compound	symmetry	system	method	remark	result
hydrogen interstitial (H_i) in a-In-Ga-Zn-O with In:Ga:Zn = 1:3:2	-	-1 charge state, Ga–OH–Zn hydroxyl, d(Ga–O) = 1.83 Å, d(Zn–O) = 2.19 Å, d(H···O) = 1.94 Å to the next O	r2SCAN	a learned potential made the glass; this method's wavenumbers just missed their lab check	ω(O-H), harmonic stretch 3466 cm^-1; O-H bond length 0.979 angstrom; QB(H) 0.60 e
OH-terminated amorphous SiO2 (4.1 OH nm⁻²)	-	Cl atom (bonded to Nb; Cl-Nb 2.26 Å) of intact adsorbed NbCl5, surface coverage 0.69 nm⁻²	PBEsol ΔSCF on r2SCAN+rVV10 geometries	its lab check passed, but had no case like this; one small patch, and a learned potential made the glass; the surface is metastable, as it has a lower form	Cl 2p3/2 binding energy (referenced to the vacuum level of the adsorbate-free surface, calibrated to one measured line) 205.00 eV
pristine Cu(111) surface	-	etch step CF4(g) → CF3 (on 1 Cu) + F (on 3 Cu) (CF4 breaking its C-F bond), 0.88 nm² surface cell	transition-state theory on r2SCAN+rVV10	not checked against measurements	log10 of the reaction rate per free site (s⁻¹) from the gas at 1 Torr and 25 °C -23.9; log10 of the reaction rate per free site (s⁻¹) from the gas at 1 Torr and 250 °C -11.8; log10 of the reaction rate per free site (s⁻¹) from the gas at 1 Torr and 600 °C -5.1; log10 of the rate constant (s⁻¹) from the adsorbed state at 25 °C -17.0; log10 of the rate constant (s⁻¹) from the adsorbed state at 250 °C -3.8
Cl-covered monoclinic HfO2(-111), 9.2 Cl atoms/nm²	-	reaction Hf* + Cl* + CH4(g) → Hf(CH3)* + HCl(g) at a top Hf atom (originally bonded to 4 O and 3 Cl), 1.31 nm² surface cell	HSE06-D3(BJ)//r2SCAN+rVV10	not checked against measurements; includes the strain of a crowded layer; may include a rearrangement of the surface	ligand-uptake reaction energy 2.01 eV
F_O in low-density a-InGaZnO4 (4.75 g/cm³)	-	O site with Ga–O = 1.80 Å and Zn–O = 1.91, 2.10 Å before defect formation	HSE06	a learned potential made the glass; not checked against measurements; one site in one model	transition level (+/-) below Ec -0.45 eV
neutral Cs atom interacting with a neutral Bi atom in vacuum	-	energy: CM frame, scattering: classical, potential: repulsive part, state: lowest found	scalar-relativistic MP2	not checked against measurements	diffusion cross-section Q⁽¹⁾ at E = 100 eV 6.72 Å²; diffusion cross-section Q⁽¹⁾ at E = 300 eV 4.25 Å²; diffusion cross-section Q⁽¹⁾ at E = 1000 eV 2.43 Å²; diffusion cross-section Q⁽¹⁾ at E = 3000 eV 1.34 Å²
gaseous BaH2	-	name: barium dihydride	CCSD(T)//ωB97X-D3(BJ)	not checked against measurements	first vertical ionization energy 7.41 eV; adiabatic ionization energy (AIE) including structural rearrangement of the cation 5.11 eV; EA (vertical) 0.55 eV; electron affinity (adiabatic) 0.63 eV; vertical photodetachment energy of the anion 0.65 eV
zinc-blende GeSi	F-43m, no. 216	substitutional Cd impurity at the Ge site (Cd_Ge)	HSE06	-	d_min(Cd–Si), q = 0 2.43 angstrom; magnitude of the Cd displacement from its lattice site for defect charge 0 0.06 angstrom; d_min(Cd–Si), q = -2 2.44 angstrom; magnitude of the Cd displacement from its lattice site for defect charge -2 0.02 angstrom
reaction AlHBr(g) + e⁻ → AlBr⁻(g) + H(g)	-	-	CCSD(T)//ωB97X-D3(BJ)	not checked against measurements	minimum energy thermochemically required for the reaction at 0 K 1.22 eV
gas-phase reaction SiHCl3 → SiCl2 + HCl	-	-	r2SCAN+rVV10//PBE0-D3(BJ)	the same calculation in ωB97M-V missed its lab check on main-group barriers	ΔH‡(298 K), single step 267.6 kJ/mol
third transition state in the aqueous cleavage of the Sc-N bond of Sc(OH)2(H2O)-NHSc(OH)2(H2O) (a cluster model of ScN) by H2O2 (keeping its O-O bond)	-	3 further explicit waters, etchant at 1 mol/L, a path on which the metal first binds the new group; at this point: Sc-N breaks and H transfer	ωB97M-V/SMD//B3LYP-D4	-	WBI of the Sc–N bond to the leaving group 0.13; IAO charge on the central Sc atom 1.37 e; leaving N atom charge (IAO) -1.02 e
F occupying the oxygen site in amorphous 3:1:1 In-Ga-Zn oxide	-	on the oxygen site formerly bound to gallium at 1.86 Å, zinc at 2.06 Å and indium at 2.34 and 2.48 Å	HISS	a learned potential made the glass; not checked against measurements; one site in one model	energy of reaction of ½F2 with the oxygen vacancy of charge 0 to give a filled site of charge +1 (Fermi level at the bottom of the conduction band, negative if energetically favourable) -5.45 eV; energy of reaction of ½F2 with the oxygen vacancy of charge +2 to give a filled site of charge +1 (Fermi level at the bottom of the conduction band, negative if energetically favourable) -3.96 eV
In3AlAs4	P-43m, no. 215	O at an interstitial site (O_i), ordered alloy	HSE06	a lower state may be missing; this method missed its lab check	single stable charge state of the dopant 0.00 e
H atom loss from gas-phase SiHF2Cl⁻ to give SiF2Cl⁻	-	-	ωB97M-V//ωB97X-D3(BJ)	not checked against measurements; the ion is at best metastable	dissociation energy at 0 K 1.20 eV
2H-molybdenum diselenide	-	substitutional Na impurity at the Mo site (Na_Mo)	r2SCAN+rVV10	-	d_min(Na–Se), q = +1 2.68 angstrom; magnitude of the Na displacement from its lattice site for defect charge +1 0.04 angstrom; d_min(Na–Se), q = 0 2.67 angstrom; magnitude of the Na displacement from its lattice site for defect charge 0 0.06 angstrom
reaction Al(CH3CH(CH2)CH3)3(g) + Co(Me-amd)2(g) → CoAl(s) + CH3CH(CH3)CH3(g) + 2 CH3C(CH2)CH3(g) + 1/4 CH3CCH(g) + 13/4 CH3CN(g) + 3/4 HCN(g) + 15/4 H2(g)	-	Me-amd: N,N'-dimethylacetamidinate	rev-vdW-DF2	this method missed its lab check, putting depositions too far uphill	reaction energy without zero-point or thermal corrections 3.50 eV; thermodynamic driving force as ΔG of reaction at 200 °C, each gas at 1 bar -3.64 eV; thermodynamic driving force as ΔG of reaction at 300 °C, each gas at 1 bar -4.89 eV; thermodynamic driving force as ΔG of reaction at 400 °C, each gas at 1 bar -6.13 eV
gas-phase dissociative electron attachment e⁻ + MeCp → C5H4 (SMILES [C]1C=CC=C1) + CH3⁻	-	parent molecule: methylcyclopentadienyl radical	B2GP-PLYP-D3(BJ)//ωB97X-D3(BJ)	not checked against measurements	minimum energy thermochemically required for the reaction at 0 K 4.50 eV
reaction SiN(C(CH3)(NCH(CH3)2))(CH(CH3)2)* → iPr-amd* + Si* on Si-terminated CoSi2(111)	-	iPr-amd: N,N'-diisopropylacetamidinate	harmonic transition-state theory on r2SCAN+rVV10//rev-vdW-DF2	the same calculation in rev-vdW-DF2 missed its lab check on barriers; a much lower path may exist	log10(kf/s⁻¹) at 200 °C -5.5; log10(kf/s⁻¹) at 300 °C -2.3; log10(kf/s⁻¹) at 400 °C 0.0; common logarithm of the rate constant of the back reaction in s⁻¹ per site, at 300 °C and unit coverages 2.6
monoclinic (P21/c) Hf0.5Zr0.5O2 with Ge on 18.8% of the cation sites	-	stress-free, one quasi-random Hf13Zr13Ge6O64 cell	r2SCAN+rVV10	the monoclinic phase is strongly distorted	lattice parameter β of the monoclinic cell 97.2 degrees; V per cation 34.01 Å3
gas-phase ligand-exchange reaction MoOCl3 + Al(CH3)3 → MoO(CH3)Cl2 + Al(CH3)2Cl	-	-	ωB97M-V//ωB97X-D3(BJ)	not checked against measurements	enthalpy of reaction at 298 K -81.8 kJ/mol; ΔG_rxn (100 °C, 1 bar) -81.6 kJ/mol; ΔG_rxn (200 °C, 1 bar) -82.2 kJ/mol; ΔG_rxn (300 °C, 1 bar) -82.9 kJ/mol; ΔG_rxn (400 °C, 1 bar) -83.8 kJ/mol
gaseous WOF2	-	name: difluorooxotungsten	ωB97M-V//ωB97X-D3(BJ)	-	W 5d component of the MO hosting the attached electron after geometry relaxation of the anion 54 %; W 6s component of the MO hosting the attached electron after geometry relaxation of the anion 44 %; rms radius of the added electron's orbital at the anion equilibrium geometry 1.7 angstrom
amorphous gallium-zinc oxide (5:1 Ga:Zn)	-	Ga atom (with a share of the trapped electrons; neighbours O at 1.90, 1.95 and 2.02 Å; nearest metal Ga at 2.48 Å; 2.84 Å from the defect) at interstitial H (charge -1; as a hydroxyl; nearest metals Ga at 2.5 Å, Ga at 2.6 Å, Ga at 2.6 Å, Ga at 2.7 Å and Ga at 2.8 Å)	LAK ΔSCF on r2SCAN geometries	not checked against measurements; a learned potential made the glass; metals trap two of the electrons, and in HSE06 such forms are almost never as stable as charge +1; without the cell's charged background, about 0.2 eV higher per unit of positive charge	Ga 2p core-level shift (CLS) from the mean Ga binding energy in the pristine film -0.59 eV
clean tungsten (110) surface	-	ordered monolayer of the carboxylic acid C11H5F17O2 (R-COOH → RCOO* + ½ H2, R = 1H,1H,2H,2H-perfluorodecyl)	optB88-vdW on rev-vdW-DF2 geometries	not checked against measurements; a small difference, which magnifies errors	differential reaction energy per molecule from 2.36 to 2.83 molecules/nm² (negative = favorable) -3.3 eV
CaPb3	Pm-3m, no. 221	r²SCAN geometry	r2SCAN + SOC	the lattice has imaginary phonons at 295 K in one or more functionals	Sharvin conductance per unit area through the (001) plane 0.234 ×10¹⁵ S/m²; Sharvin conductance per unit area through the (110) plane 0.257 ×10¹⁵ S/m²; Sharvin conductance per unit area through the (111) plane 0.261 ×10¹⁵ S/m²
bare W(110) vs. a-SiO2 (4.1 OH/nm²)	-	initial uptake of tris(tert-butoxy)(hydroxy)silane with no inhibitor, precursor partial pressure 10 Pa	transition-state theory on r2SCAN+rVV10 (no better than guessing on published processes)	this method missed its lab check on sticking probabilities; first steps on ideal surfaces, not a film's selectivity; one patch of a glass that a learned potential made; the limits are for a further step that takes 1 s or no time; the slab has a lower form; this approach missed its lab check on selectivity	lower limit of log10 of the uptake-rate ratio W(110)/SiO2 at 150 °C 0.0; lower limit of log10 of the uptake-rate ratio W(110)/SiO2 at 250 °C 4.7; lower limit of log10 of the uptake-rate ratio W(110)/SiO2 at 350 °C 5.1; orders of magnitude by which uptake on W(110) is faster than on SiO2 at 150 °C, upper limit 4.1; orders of magnitude by which uptake on W(110) is faster than on SiO2 at 250 °C, upper limit 6.1; orders of magnitude by which uptake on W(110) is faster than on SiO2 at 350 °C, upper limit 6.9
neutral Sc atom interacting with a neutral La atom in vacuum	-	lowest of the calculated electronic states	scalar-relativistic r2SCAN	-	ΔE from the lowest to the next-lowest electronic configuration found at R = 1.3 Å 0.33 eV; ΔE from the lowest to the next-lowest electronic configuration found at R = 1.4 Å 0.78 eV; ΔE from the lowest to the next-lowest electronic configuration found at R = 1.5 Å 0.58 eV; ΔE from the lowest to the next-lowest electronic configuration found at R = 1.6 Å 0.39 eV; ΔE from the lowest to the next-lowest electronic configuration found at R = 1.8 Å 0.08 eV; ΔE from the lowest to the next-lowest electronic configuration found at R = 2 Å 0.25 eV
the aqueous conversion of [Ce(SO4)2(OH)(H2O)5]²⁻ (dodecahedral, doublet, ligand bound by 2 sulfuryl O) to [Ce(SO4)2(OH)(H2O)4]²⁻ (dodecahedral, doublet, ligand bound by 3 sulfuryl O)	-	balanced by liquid water; ligand, in any protonation state: sulfate	r2SCAN-D4/SMD//B3LYP-D4 with no outer waters	not checked against measurements; Ce's f orbital was held fixed, which can move it by several kJ/mol	standard Gibbs energy change at 25 °C -14.3 kJ/mol
non-crystalline In–Ga–Zn oxide with [In]:[Ga]:[Zn] = 2:3:1	-	Ga atom (bonded to 4 O; 3.42 Å from the defect) at an O vacancy holding one H (charge -1; as H on metal; the missing O was bonded to 2 In, 1 Ga and 1 Zn; nearest metals In at 1.5 Å, In at 1.8 Å, In at 2.6 Å, In at 2.8 Å and Ga at 3.4 Å)	r2SCAN	such values missed their lab check; a learned potential made the glass; metals trap two of the electrons, and in HSE06 such forms are almost never as stable as charge +1; the sign means little, as η is near 1	⁷¹Ga quadrupole coupling C_Q (eQV_zz/h) -14.8 MHz; electric field gradient asymmetry parameter 0.93
interstitial C at the Σ27 35.4° asymmetric GB (1 -4 1)/(-11 -4 5) in fcc Rh	-	number 2 of 129 candidate sites, most stable first, ranked by a machine-learned force field, solute areal density 1.09 nm⁻²	PBEsol	not checked against measurements	segregation energy, E_seg = E(segregated) − E(most stable site in bulk Rh) -0.95 eV
L12 Mg3In	Pm-3m	-	r2SCAN + SOC	not checked against measurements	total EPC strength λ 0.374; transport electron-phonon coupling constant λtr 0.333; Allen-Dynes logarithmic average phonon frequency 13.4 meV
in-plane V_Se–V_Se complex in freestanding single-layer GaSe	-	-	HSE06	such sites, shapes and spins missed their lab check	total spin magnetization for charge state +2 0.0 μB; total spin magnetization for charge state +1 1 μB; total spin magnetization for charge state 0 0.0 μB; total spin magnetization for charge state -1 1 μB; total spin magnetization for charge state -2 0.0 μB
4-formula-unit perovskite SrTiO3 cell containing 1 Mg and 1 W in place of Ti atoms	-	minimum-energy configuration among those sampled, fully optimized, P-1 symmetry, a ≤ b ≤ c in pseudocubic notation	LDA	the same calculation in PBEsol on the r2SCAN+rVV10 structure missed its lab check	electronic contribution to the permittivity along a 5.40; high-frequency dielectric constant along b 5.40; optical-frequency dielectric constant for E ∥ c 5.35